First-principles data

Compound, Symmetry, Theory, Result
tetragonal N4 Ti4 Zr1, #87, SevenNet-l3i5 (machine-learned potential), C44 121.3 GPa; Poisson's ratio from the Hill-averaged bulk and shear moduli 0.265; vL (polycrystal) 8.594 km/s; polycrystalline shear wave velocity 4.858 km/s; θD from the mean sound velocity 720.0 K
tetragonal Cu1 Ga1 Hg2 Te4, #82, GGA-PBEsol, C44 26.48 GPa; Poisson's ratio from the Hill-averaged bulk and shear moduli 0.326; vL (polycrystal) 3.213 km/s; polycrystalline shear wave velocity 1.632 km/s; θD from the mean sound velocity 174.6 K
trigonal Ba1 Ga2 Pd2 Sc1, #164, PET-MAD-S 1.6 (machine-learned potential), C44 17.51 GPa; Poisson's ratio from the Hill-averaged bulk and shear moduli 0.332; vL (polycrystal) 3.788 km/s; polycrystalline shear wave velocity 1.901 km/s; θD from the mean sound velocity 226.4 K
tetragonal Ca1 K2 O7 Ta2, #139, MACE-MPA-0 (machine-learned potential), C44 34.08 GPa; Poisson's ratio from the Hill-averaged bulk and shear moduli 0.266; vL (polycrystal) 5.575 km/s; polycrystalline shear wave velocity 3.148 km/s; θD from the mean sound velocity 425.9 K
NiPtAl2, Fm-3m, HSE12s, C44 98.94 GPa; Poisson's ratio from the Hill-averaged bulk and shear moduli 0.373
tetragonal Mg2 Pt3 W1, #123, MACE-MPA-0 (machine-learned potential), C44 98.23 GPa; Poisson's ratio from the Hill-averaged bulk and shear moduli 0.288; vL (polycrystal) 4.379 km/s; polycrystalline shear wave velocity 2.389 km/s; θD from the mean sound velocity 317.2 K
hexagonal Al2 Cu3 Y1, #191, PET-OMat-S (machine-learned potential), C44 65.59 GPa; Poisson's ratio from the Hill-averaged bulk and shear moduli 0.251; vL (polycrystal) 5.472 km/s; polycrystalline shear wave velocity 3.156 km/s; θD from the mean sound velocity 414.4 K
tetragonal Ge1 Hf1 P1, #129, PET-MAD-S 1.6 (machine-learned potential), C44 43.34 GPa; Poisson's ratio from the Hill-averaged bulk and shear moduli 0.254; vL (polycrystal) 4.817 km/s; polycrystalline shear wave velocity 2.767 km/s; θD from the mean sound velocity 351.8 K
Sc2CuSi2, P4/mbm, PET-OMAD-S (machine-learned potential), C44 96.62 GPa; Poisson's ratio from the Hill-averaged bulk and shear moduli 0.208; vL (polycrystal) 6.824 km/s; polycrystalline shear wave velocity 4.144 km/s; θD from the mean sound velocity 540.0 K
tetragonal Al1 Pt5, #123, EAM (force field), C44 67.58 GPa; Poisson's ratio from the Hill-averaged bulk and shear moduli 0.384; vL (polycrystal) 4.089 km/s; polycrystalline shear wave velocity 1.772 km/s; θD from the mean sound velocity 241.0 K
tetragonal Cu1 La1 Sc2, #99, PET-OMat-S (machine-learned potential), C44 27.69 GPa; Poisson's ratio from the Hill-averaged bulk and shear moduli 0.316; vL (polycrystal) 4.028 km/s; polycrystalline shear wave velocity 2.088 km/s; θD from the mean sound velocity 240.4 K
Mg4Te3O, P-43m, HSE, C44 20.93 GPa; Poisson's ratio from the Hill-averaged bulk and shear moduli 0.341; vL (polycrystal) 4.302 km/s; polycrystalline shear wave velocity 2.112 km/s; θD from the mean sound velocity 237.7 K